First-principles data

Q: What does rev-vdW-DF2 give for NHN adsorbed on N-terminated ε-TaN(10-11)?
A: The shortest interfacial N–Ta bond, adsorbate N to surface Ta is 2.13 Å, the length of the N–N bond in the adsorbed state is 1.44 Å and the d_N–H of the adsorbed species is 1.03 Å.